Calculated properties

## Ti$_{13}$Ni$_2$ in P-1, Mo replacing Ti (Mo$_\text{Ti}$) (next to 3 Ni and 11 Ti), 3.85% Mo substitution
HSE06 results
electronic DOS in a window of about ±0.4 eV centered on the Fermi energy: 0.700 states/eV per atom

## Co3Ni in Pmmn
PBEsol results
magnetization M: 1.37 μB per atom

## HfNbCoSi$_2$ in C2/m, (010)-oriented surface, 3.8 Å thick film
MACE-MPA-0 (machine-learned potential) results
γ$_{surf}$: 2.24 J/m^2

## orthorhombic LaTiO3 in Pnma, Ni substituting for Ti, 1 in 8
PBEsol results
spin polarization near the Fermi level: 22.53 %
total spin moment per cell: 0.473 μB
maximum atom-resolved spin moment: 1.131 μB

## HfPt$_2$NiSi$_4$ in Pm
r2SCAN+SOC results
electronic DOS in a window of about ±0.4 eV centered on the Fermi energy: 0.337 states/eV per atom

## Rh$_5$Ge$_2$Si in Pbam, (100)-oriented surface, 10.7 Å thick film
r2SCAN results
electron work function: 4.53 eV

## La2OSe2 in Cmc21, (100) surface, 8.3 Å film
HISS+SOC results
remark: doubtful: it includes the strain energy of another functional's geometry
γ$_{surf}$: 0.85 J/m^2

## Ta5Nb3C4 in Cm
TPSS results
electronic DOS in a window of about ±0.4 eV centered on the Fermi energy: 0.345 states/eV per atom

## CaYSe2 in R-3m, P substituting for Se, 1 in 14
PBEsol results
electronic DOS in a window of about ±0.4 eV centered on the Fermi energy: 0.337 states/eV per atom

## LaCo2Zn5 in Immm, (010) surface, 3.6 Å film
HSE12s results
calculated E$_{gap}$: 0.00 eV

## Zr$_6$ZnBi$_2$ in P-62m
OFR2 results
electronic DOS in a window of about ±0.4 eV centered on the Fermi energy: 0.687 states/eV per atom

## Mg$_2$YCu$_9$ in R-3m
PET-OMat-S (machine-learned potential) results
E$_{form}$: -0.18 eV/atom

## Ga5P4As in I-4m2, (100) surface, 5.8 Å film
HSE06 results
conduction band minimum below the vacuum level: 4.74 eV

## Al$_3$B$_2$As$_5$ in I-4m2, Ga replacing B (Ga$_\text{B}$), substituted fraction x = 1/10
HSE06 results
calculated width of the largest electronic gap close to E$_F$: 1.399 eV
calculated energy of the lowest unoccupied state relative to the highest occupied state: 1.399 eV

## cadmium metastannate in P2$_1$/m, (010)-oriented surface, 6.5 Å thick film
PBEsol results
conduction band minimum below the vacuum level: 5.30 eV

## ordered Zn$_{0.75}$Cd$_{0.25}$S$_{0.25}$Se$_{0.5}$Te$_{0.25}$ in Ima2
r2SCAN results
E$_{form}$: -0.73 eV/atom